Computed values

At the HISS level, Sr3Ag9Zn2 (Immm) shows a mean density of states in a window of roughly ±0.4 eV centred on E_F of 0.328 states/eV per atom. At the r2SCAN+SOC level, Zn substituting for Ga in Mo2GaC MAX phase (P63/mmc) (1 in 8) shows a mean density of states in a window of roughly ±0.4 eV centred on E_F of 0.542 states/eV per atom. According to r2SCAN+SOC, a Ge substitutional on In in rhombohedral InAu2Sr (R-3m, no. 166) (site fraction 1/8) has a mean density of states in a window of roughly ±0.4 eV centred on E_F of 0.443 states/eV per atom. At the HSE06 level, Mn substituting for Fe in FePdNi2N (P4/mmm) (1 in 6) shows a mean density of states in a window of roughly ±0.4 eV centred on E_F of 0.176 states/eV per atom, a spin polarisation near the Fermi level of -58.64 %, a total spin moment m_s of the cell of 30.56 μB and a largest on-site spin moment of 3.562 μB. According to r²SCAN, a neutral W vacancy (next to 2 Nb and 6 W) in monoclinic Mo2W5Nb (C2/m, no. 12) (periodic cell with 24 atoms) has a mean density of states in a window of roughly ±0.4 eV centred on E_F of 0.559 states/eV per atom. According to MVS, a neutral O interstitial in Sr2PbGe2 (Cmmm) (30-atom cell) has a mean density of states in a window of roughly ±0.4 eV centred on E_F of 0.308 states/eV per atom. According to HSE06, monoclinic PtNbGe (P21/m, no. 11) has a mean density of states in a window of roughly ±0.4 eV centred on E_F of 0.362 states/eV per atom. At the r²SCAN level, a neutral Al vacancy in tetragonal AlZr2Mg (P4/mmm, no. 123) (periodic cell with 36 atoms) shows a mean density of states in a window of roughly ±0.4 eV centred on E_F of 0.821 states/eV per atom. At the r²SCAN level, a neutral Fe-on-Pt antisite in Fe9Pt2Ni (P4/mmm) (48-atom cell) shows a mean density of states in a window of roughly ±0.4 eV centred on E_F of 0.782 states/eV per atom, a spin polarisation near the Fermi level of -67.52 %, a total spin moment m_s of the cell of 110.7 μB and a largest on-site spin moment of 2.986 μB. According to r2SCAN+D3(BJ), P substituting for S (site 6 of 6) in NbSnS3Se (P3m1) (1 in 18) has a mean density of states in a window of roughly ±0.4 eV centred on E_F of 0.327 states/eV per atom. At the SCAN+rVV10 level, a neutral Ag antisite on the Se site in cubic AgPd2Se4 (Fd-3m, no. 227) (periodic cell with 56 atoms) shows a mean density of states in a window of roughly ±0.4 eV centred on E_F of 0.471 states/eV per atom. According to HSEsol, a Hf substitutional on Ti (6-fold site) in orthorhombic Nb3Ti3Si4 (Amm2, no. 38) (site fraction 1/9) has a mean density of states in a window of roughly ±0.4 eV centred on E_F of 0.259 states/eV per atom. According to r2SCAN-L, a neutral Ir vacancy in Ir2PdSi2 (P4/mbm) (40-atom cell) has a mean density of states in a window of roughly ±0.4 eV centred on E_F of 0.347 states/eV per atom. According to vdW-DF3-opt2, Ag substituting for Ta in TaSi2 (P3212) (1 in 9) has a mean density of states in a window of roughly ±0.4 eV centred on E_F of 0.311 states/eV per atom. According to HSE06, Ca4Cu (Pm-3m) (remark: doubtful) has a mean density of states in a window of roughly ±0.4 eV centred on E_F of 0.795 states/eV per atom. According to r²SCAN, a neutral Mo vacancy (site 2 of 3) in rhombohedral Mo7W (R-3m, no. 166) (periodic cell with 32 atoms) (remark: doubtful) has a mean density of states in a window of roughly ±0.4 eV centred on E_F of 0.559 states/eV per atom. According to PBEsol, a neutral Zr vacancy (12-fold site) in Hf3ZrO (P1) (30-atom cell) has a mean density of states in a window of roughly ±0.4 eV centred on E_F of 0.657 states/eV per atom. At the HSE06 level, trigonal Mo4TaCN4 (P3m1, no. 156) shows a mean density of states in a window of roughly ±0.4 eV centred on E_F of 0.321 states/eV per atom. At the PBEsol level, a Hf substitutional on U in cubic uranium trisilicide (USi3) (Pm-3m, no. 221) (x_Hf = 12.5%) shows a mean density of states in a window of roughly ±0.4 eV centred on E_F of 0.775 states/eV per atom. According to HSE06, tetragonal Mo4WTi5Ta2 (I4/mmm, no. 139) has a mean density of states in a window of roughly ±0.4 eV centred on E_F of 1.010 states/eV per atom. According to HSE06, a Pb substitutional on Ge in orthorhombic scandium monogermanide (ScGe) (Pnma, no. 62) (x_Pb = 25%) has a mean density of states in a window of roughly ±0.4 eV centred on E_F of 0.397 states/eV per atom. At the OFR2 level, orthorhombic FeRuLa2Si4 (Amm2, no. 38) shows a mean density of states in a window of roughly ±0.4 eV centred on E_F of 0.565 states/eV per atom. At the optPBE-vdW level, a Zn substitutional on Al in tetragonal Al2GaHf (I4/mmm, no. 139) (site fraction 1/18) shows a mean density of states in a window of roughly ±0.4 eV centred on E_F of 0.337 states/eV per atom. According to PBEsol, trigonal Cu2RuBa3O9 (P-3m1, no. 164) has a mean density of states in a window of roughly ±0.4 eV centred on E_F of 0.514 states/eV per atom, a spin polarisation near the Fermi level of 27.84 % and a largest on-site spin moment of 0.616 μB.